formula & symmetry & system & theory & remark & result \\
\hline
GaN & - & diffusion of interstitial boron, 3+ charge state & HSE06 & this method missed its lab check & migration energy barrier E$_{m}$ within the (0 0 1) plane 1.33 eV \\
(001)-oriented C$_{5}$H$_{10}$CuO$_{6}$ surface & P2$_{1}$ & outermost layer O, subsurface 2 H & r2SCAN+rVV10 & - & outward relaxation of surface O atoms relative to the slab center -0.02 angstrom \\
α-Al$_{2}$O$_{3}$ & - & point defect Rh$_{\mathrm{Al}}$, at the allowed chemical potentials that minimize its formation energy & r2SCAN with HSE06 band edges & further charges may be stable & defect formation enthalpy with the Fermi energy at midgap 0.81 eV \\
B2 ZrRu & Pm-3m & (111) surface, ending in Ru over Zr & r2SCAN & - & work function φ 4.01 eV \\
(001)-oriented BaGe(AsO$_{4}$)$_{2}$ surface & C2/m & outermost layer a half layer of Ba, subsurface O, from the bulk band edges & HSE06 & - & ionization energy 5.34 eV \\
BaGeO3 & P212121 & F on O's site, site 4a at 0.24 0.1 0.59, in the growth that favours it most & r2SCAN with HSE06 band edges & - & formation energy at the VBM for charge state +1 -2.27 eV; formation energy at the VBM for charge state 0 1.79 eV; formation energy at the VBM for charge state -1 5.06 eV \\
Bi$_{6}$WO$_{12}$ & R-3 & point defect Cl$_{\mathrm{O}}$, Wyckoff site 18f, x = 0.04, y = 0.17, z = 0.88 & r2SCAN+rVV10 with HSE06 band edges & further charges may be stable & ZPL energy for hole capture by the 0 charge state 2.90 eV; d$_{FC}$ (hole capture, initial charge state 0) 0.74 eV; avg. phonon energy (h⁺ capture at q = 0) 70 meV; lower bound on the electron–phonon coupling strength (Huang–Rhys S) for hole capture at defect charge 0 10.6; classical barrier height E$_{b}$ for nonradiative h⁺ capture at q = 0 1.57 eV; vertical emission energy for radiative hole capture by the 0 state 2.16 eV \\
(001)-oriented YPd$_{2}$B$_{2}$C surface & I4/mmm & outermost layer a half layer of Pd, subsurface B & r2SCAN & - & half the trace of the surface stress tensor (tensile positive) 3.3 N/m \\
Cs$_{3}$Al$_{2}$Sb$_{3}$ & P2$_{1}$/m & point defect Cr$_{\mathrm{Al}}$ & r2SCAN+rVV10 with HSE06 band edges & further charges may be stable & number of unpaired electrons in the +1 charge state 2; number of unpaired electrons in the 0 charge state 3; number of unpaired electrons in the -1 charge state 4 \\
Dy3AgGeS7 & P63 & Fe on Dy's site & DD-RSH-CAM & 4f levels left out & charge-state transition level (2+/0) referenced to the VBM 0.35 eV; charge-state transition level (2+/0) under the CBM 2.80 eV; charge-state transition level (0/-) referenced to the VBM 0.60 eV; charge-state transition level (0/-) under the CBM 2.55 eV \\
orthorhombic black P & - & point defect H$_{\mathrm{i}}$, at the allowed chemical potentials that minimize its formation energy & r2SCAN+rVV10 with HSE06 band edges & - & formation energy at the VBM for charge state +1 1.45 eV; formation energy at the VBM for charge state 0 1.72 eV; formation energy at the VBM for charge state -1 2.15 eV \\
BaRhF$_{6}$ & R-3m & - & r2SCAN & - & calculated bandgap energy 0.41 eV \\
Co$_{2}$O(PO$_{4}$) & I4$_{1}$/amd & (103) slab, outermost layer O, subsurface P & r2SCAN & - & work function φ 7.54 eV \\
InAsSe$_{3}$ & C2/m & point defect Mg$_{\mathrm{In}}$ & DD-RSH-CAM & further charges may be stable & charge-state transition level (0/-) referenced to the VBM 0.38 eV; charge-state transition level (0/-) under the CBM 0.83 eV \\
AsTeS$_{2}$ & P1 & - & r2SCAN+rVV10 & - & layer thickness z$_{max}$ − z$_{min}$ from atomic coordinates 2.76 angstrom; basal spacing of the crystal 5.85 angstrom; nearest atom-pair distance across the interlayer gap 3.38 angstrom \\
U2Co2Al & P4/mbm & (110) surface, ending in half a plane of U2Co2 over Co & r2SCAN & - & outward relaxation of surface U atoms relative to the slab center -0.27 angstrom; outward relaxation of surface Co atoms relative to the slab center -0.08 angstrom \\